DFT results

Ce$_2$UTaN$_6$ (space group P2$_1$/c, No. 14)
functional: r²SCAN
computed band gap E$_g$: 0.0 eV

RaSrGa$_4$O$_8$ (space group Imm2, No. 44)
functional: HSE
computed band gap E$_g$: 4.8 eV

CaIn$_2$N$_2$ (space group R$\bar{3}$m, No. 166)
functional: HSE
computed band gap E$_g$: 0.0 eV

RbBeCl$_3$ (space group C2/m, No. 12)
functional: HSE
computed band gap E$_g$: 7.3 eV

Mg$_2$Pt$_4$Si$_3$ (space group Cmce, No. 64)
functional: r²SCAN
computed band gap E$_g$: 0.0 eV

TlMgAuSe$_2$ (space group P2/c, No. 13)
functional: HSE
computed band gap E$_g$: 1.8 eV

Ba4TbPd3O12 (space group C2/m, No. 12)
functional: HSE
remark: 4f levels left out
computed band gap E$_g$: 0.0 eV

YVIr$_2$Sb$_2$ (space group Pmn2$_1$, No. 31)
functional: HSE
computed band gap E$_g$: 1.1 eV

Au$_5$Sb (space group P4/mmm, No. 123)
functional: r²SCAN
computed band gap E$_g$: 0.0 eV

ordered Mg$_{0.5}$Cd$_{0.5}$Te (space group I$\bar{4}$2d, No. 122)
functional: GW (G₀W₀@r²SCAN)
computed band gap E$_g$: 2.9 eV

IrHCl4 (space group C2/c, No. 15)
functional: HSE
computed band gap E$_g$: 3.5 eV

Mn$_4$ZnGa$_3$ (space group Pmmm, No. 47)
functional: r²SCAN
computed band gap E$_g$: 0.0 eV

SrBiO$_3$ (space group P2$_1$/c, No. 14)
functional: HSE
computed band gap E$_g$: 1.2 eV

KAgBiCl$_6$ (space group C2, No. 5)
functional: HSE
computed band gap E$_g$: 1.5 eV

KLiBaCl$_4$ (space group P2$_1$/m, No. 11)
functional: HSE
computed band gap E$_g$: 6.4 eV

NiCo$_5$Te$_8$ (space group F$\bar{4}$3m, No. 216)
functional: r²SCAN
computed band gap E$_g$: 0.0 eV